First-principles data

| formula | system | method | remark | energy stored in the relaxed damage [eV] |
|---|---|---|---|---|
| Si2N2O | N knock-on, sinoite structure, axes c < b < a, bonded to 3 Si, 200-atom cell at 0 K, kicked about 3° off the line of one of its bonds, away from that neighbour, 60° from pointing at a bonded neighbour, 14° from the c axis, on a line that passes 1.1 Å from the N atom 2.5 Å ahead, one trajectory after a recoil of 15.7 eV | RPBE on r2SCAN geometries | not checked against measurements | 7.98 |